Computed values

Formula & Theory & Remark & Result \\
\hline
film of ZnGeAs$_2$ (110) on TbNiSb (110) & r2SCAN+rVV10 & - & work of separation 1.46 J/m²; shortest distance across 2.41 Å; interface dipole 1.07 eV \\
film of Nb$_2$AlC (0001) on AlN (11$\bar{2}$0), lattice match 3 & r2SCAN+rVV10 & this method failed a lab check: work of separation & work of separation 2.87 J/m² \\
Fm-3m Pt(100) on Fm-3m NaF(100) & r2SCAN+rVV10 & this method failed a lab check: work of separation & work of separation 0.472 J/m² \\
film of Y$_2$Si$_2$O$_7$ (110) on In$_2$Ge$_2$O$_7$ (110) & r2SCAN+rVV10 & - & work of separation 2.32 J/m²; shortest distance across 2.22 Å; interface dipole -1.29 eV \\
P63mc AlN(11-20) on Immm Na2PtO2(001), fit 3 & r2SCAN+rVV10 & - & work of separation 1.14 J/m²; shortest distance across 1.91 Å; interface dipole 2.76 eV \\
film of LiBr (100) on ZnAl$_2$Se$_4$ (100) & r2SCAN+rVV10 & - & work of separation 0.167 J/m²; shortest distance across 2.84 Å; interface dipole 0.287 eV \\
film of ZrN (100) on Nb (100) & r2SCAN+rVV10 & - & work of separation 4.63 J/m²; shortest distance across 2.15 Å; contact potential -1.38 eV \\
film of IrO$_2$ (101) on LaMg$_3$ (111), lattice match 2 & r2SCAN+rVV10 & - & work of separation 4.72 J/m²; shortest distance across 1.90 Å; contact potential 1.90 eV \\
film of KCl (100) on SrSe (100) & r2SCAN+rVV10 & - & work of separation 0.629 J/m²; shortest distance across 3.09 Å; interface dipole -1.04 eV \\
film of ZnF$_2$ (110) on 4H SiC (10$\bar{1}$0) & r2SCAN+rVV10 & - & work of separation 2.65 J/m²; shortest distance across 1.62 Å; interface dipole 0.539 eV \\
R-3m Sb2Te3(0001) on Pnnm OsSb2(010) & r2SCAN+rVV10 & - & work of separation 0.397 J/m²; shortest distance across 2.72 Å; interface dipole -0.0860 eV \\
film of CaO (100) on Ca$_2$SnO$_4$ (101) & r2SCAN+rVV10 & - & work of separation 0.923 J/m²; shortest distance across 2.22 Å; interface dipole -0.387 eV \\
Fm-3m SrF2(111) on R3m MoS2(0001) & r2SCAN+rVV10 & - & work of separation 0.270 J/m²; shortest distance across 2.88 Å; interface dipole -0.0457 eV \\
film of CaO (100) on Y$_2$Si$_2$O$_7$ (110), lattice match 2 & r2SCAN+rVV10 & - & work of separation 0.915 J/m²; shortest distance across 2.27 Å; interface dipole -1.67 eV \\
film of LiF (100) on ZrOS (100), lattice match 2 & r2SCAN+rVV10 & - & work of separation 1.09 J/m²; shortest distance across 1.93 Å; interface dipole -0.940 eV \\
Ni (001) on VC (001) & r2SCAN+rVV10 & - & work of separation 3.59 J/m²; work of adhesion (at most twice the metal's surface energy) 3.59 J/m²; contact angle 76.6 degrees; spacing 1.05 Å \\
film of cubic GaN (110) on Dy$_2$O$_3$ (110) & r2SCAN+rVV10 & - & work of separation 1.69 J/m²; shortest distance across 1.86 Å; interface dipole 2.30 eV \\
film of BaF$_2$ (111) on InP (111)B, lattice match 2 & r2SCAN+rVV10 & - & work of separation 0.397 J/m²; shortest distance across 2.15 Å; interface dipole -0.348 eV \\
film of Ir (111) on Nb$_3$Au (111) & r2SCAN+rVV10 & - & work of separation 5.38 J/m²; shortest distance across 2.54 Å; contact potential 1.57 eV \\
film of TiN (100) on Pt (100), lattice match 2 & r2SCAN+rVV10 & - & work of separation 2.96 J/m²; shortest distance across 2.17 Å; contact potential -2.92 eV \\
Ru(0001) on C-ended WC(0001) (tungsten carbide structure) & r2SCAN+rVV10 & - & work of separation 6.41 J/m²; work of adhesion (at most twice the metal's surface energy) 6.41 J/m²; contact angle 12.6 degrees; spacing 1.48 Å \\
film of TiN (100) on NdS (100) & r2SCAN+rVV10 & - & work of separation 0.872 J/m²; shortest distance across 2.78 Å; contact potential 0.562 eV \\
film of InSe (0001) (P6$_3$/mmc) on hexagonal MoTe$_2$ (0001) & r2SCAN+rVV10 & - & work of separation 0.243 J/m²; shortest distance across 3.71 Å; interface dipole 0.100 eV \\
film of Al (100) on orthorhombic SrZrO$_3$ (010) & r2SCAN+rVV10 & this method failed a lab check: work of separation & work of separation 1.31 J/m² \\
P42/mnm MgF2(110) on P42/mnm SnO2(101), fit 4 & r2SCAN+rVV10 & - & work of separation 1.46 J/m²; shortest distance across 1.96 Å; interface dipole -0.152 eV \\
film of TiN (100) on t-HfO$_2$ (100) & r2SCAN+rVV10 & this method failed a lab check: work of separation & work of separation 1.46 J/m² \\
film of Cu (110) on TaB$_2$ (10$\bar{1}$1) & r2SCAN+rVV10 & - & work of separation 2.79 J/m²; shortest distance across 2.05 Å; contact potential 0.0664 eV \\
film of orthorhombic CaSnO$_3$ (010) on cubic ZnS (110) & r2SCAN+rVV10 & - & work of separation 1.12 J/m²; shortest distance across 1.99 Å; interface dipole -0.748 eV \\
film of ZnO (10$\bar{1}$0) on SiC (111)B (F$\bar{4}$3m) & r2SCAN+rVV10 & - & work of separation 3.58 J/m²; shortest distance across 1.66 Å; interface dipole -0.921 eV \\
film of Cs$_2$HgO$_2$ (101) on RbTmO$_2$ (10$\bar{1}$4) & r2SCAN+rVV10 & - & work of separation 0.515 J/m²; shortest distance across 2.85 Å; interface dipole -0.798 eV \\
Fm-3m SrO(100) on Pnma Ca2Sn(001) & r2SCAN+rVV10 & - & work of separation 0.633 J/m²; shortest distance across 2.38 Å; interface dipole -2.21 eV \\
film of hexagonal Co (0001) on Na$_2$Te (111) & r2SCAN+rVV10 & this method failed a lab check: work of separation & work of separation 0.653 J/m² \\